First-principles data

H-terminated Si(111) (one H per surface Si atom), etch step (*Si)GeH3 + H2O(g) → *SiH + GeH3(OH)(g) (H2O breaking the last Ge-Si back bond), 1.15 nm² cell by r2SCAN+rVV10 => Ge-O distance at the transition state (a bond that the reaction forms) 2.02 Å, Si-H distance at the transition state (a bond that the reaction forms) 2.15 Å, oxygen–hydrogen separation in the transition state for the bond that breaks 1.03 Å, germanium–silicon separation in the transition state for the bond that breaks 3.12 Å
InGaZnO4 in a low-density amorphous state at 5.24 g/cm³, Ga atom (bonded to 4 O at 1.81 to 1.92 Å), defect-free, quenched sample 3 by r2SCAN with semicore states (remark: such values missed their lab check; a learned potential made the glass) => ⁷¹Ga NMR quadrupolar coupling parameter C_Q 27.6 MHz